First-principles data

Compound; Symmetry; Theory; Result
Co(NO3)2·2H2O; P21/c; r2SCAN+U+rVV10; "second-order elastic constant C44 25.0 GPa; second-order elastic constant C55 13.9 GPa; second-order elastic constant C66 26.5 GPa; second-order elastic constant C15 -3.9 GPa; second-order elastic constant C25 -7.9 GPa; second-order elastic constant C35 -5.3 GPa"
La3Pt2Sn3; Cmcm; r²SCAN; "imaginary part of the interband dielectric function at 0.5 eV 27; imaginary part of the interband dielectric function at 0.75 eV 34; imaginary part of the interband dielectric function at 1 eV 23; imaginary part of the interband dielectric function at 1.25 eV 21; imaginary part of the interband dielectric function at 1.5 eV 19; imaginary part of the interband dielectric function at 2 eV 18"
Cs3KOBr2; Immm; r²SCAN; r2SCAN gap without SOC 1.08 eV
Ti3TaFe; C2/m; r²SCAN; D(EF) 1.12 per eV per atom